strained cells' levels (r²SCAN, without spin-orbit coupling) run on CdBeS2 (I-42d, #122) finished: deformation potential constant E_1 for electrons = 4.5 eV
strained cells' levels (r²SCAN, without spin-orbit coupling) run on FeSbS (P21/c) finished: deformation potential constant E_1 for electrons = 2.0 eV
strained cells' levels (r²SCAN, without spin-orbit coupling) run on Mg2HgTe3 (Cc, #9) finished: deformation potential constant E_1 for electrons = 3.9 eV
strained cells' levels (r²SCAN, without spin-orbit coupling) run on chalcopyrite MgGeAs2, temperature: 900, bands: hse06, carriers: electrons, doping: 19 finished: deformation potential constant E_1 for electrons = 5.7 eV
strained cells' levels (r²SCAN, without spin-orbit coupling) run on Hg4BeIn2Te8 (I-4m2, #119) finished: deformation potential constant E_1 for electrons = 4.7 eV
strained cells' levels (r²SCAN, without spin-orbit coupling) run on HfSe2 (P-3m1, #164), temperature: 600, bands: hse06, carriers: electrons, doping: 19 finished: deformation potential constant E_1 for electrons = 3.1 eV
strained cells' levels (r²SCAN, without spin-orbit coupling) run on SrAg2GeSe4 (I222, #23) finished: deformation potential constant E_1 for electrons = 2.9 eV
strained cells' levels (r²SCAN, without spin-orbit coupling) run on InAsSe (Pnma) finished: deformation potential constant E_1 for electrons = 3.1 eV
strained cells' levels (r²SCAN, without spin-orbit coupling) run on InGeSe3 (R-3), temperature: 600, bands: hse06, carriers: electrons, doping: 19 finished: deformation potential constant E_1 for electrons = 4.6 eV
strained cells' levels (r²SCAN, without spin-orbit coupling) run on AgIn2PSe2 (I-4m2, #119) finished: deformation potential constant E_1 for electrons = 4.8 eV
strained cells' levels (r²SCAN, without spin-orbit coupling) run on α-SnWO4 finished: deformation potential constant E_1 for electrons = 3.9 eV
strained cells' levels (r²SCAN, without spin-orbit coupling) run on wurtz-stannite Cu2HgSiS4 finished: deformation potential constant E_1 for electrons = 5.4 eV